First-principles data

compound & system & functional & remark & energy of the proposed path's top above the separately adsorbed products [eV] \\
\hline
reaction of adsorbed Si2H6 with adsorbed Cl to give adsorbed SiH3SiH2 and adsorbed HCl on Ir(111) pre-covered with 7.8 Cl atoms per nm² & 1.03 nm² cell & RPBE//rev-vdW-DF2 & a bond is so stretched that an adsorbate may be little more than its pieces; the layer rearranges into a higher form than its reference, and a lower one may exist; the search may have missed a lower arrangement of the layer; no saddle was found on the path & 1.45 \\
H2* → 2 H* on Rh(111) with 2.5 nm⁻² of preadsorbed MeCp & 1.57 nm² cell & optB88-vdW//rev-vdW-DF2 & the same calculation in rev-vdW-DF2 missed its lab check on clean surfaces' barriers; no saddle, as the path falls straight to the products & 0.78 \\